{"compound": "Zr3Sb", "space_group": "Cmcm", "system": "(131) surface", "method": "r2SCAN", "surface formation energy [J m⁻²]": 1.34}
{"compound": "orthorhombic ordered Sn₀.₅Ge₀.₅Se", "space_group": "Pmc2₁", "method": "vdW-DF3-opt2", "enthalpy of formation [eV per atom]": -0.35}
{"compound": "monoclinic palladium platinum boride Pd₃PtB₂", "space_group": "Pm", "method": "r2SCAN", "magnetization M [μB per atom]": 0.00}
{"compound": "CdZnTe2", "space_group": "P-4m2", "system": "Sb on Te's site", "method": "r²SCAN+rVV10, against HSE06's band edges", "deepest defect transition level, from the nearer of the VBM and CBM [eV]": 0.60, "acceptor level position above E_v [eV]": 0.60, "defect capture barrier E_b (classical) [eV]": 1.18, "photon energy at the acceptor emission maximum [eV]": 1.01}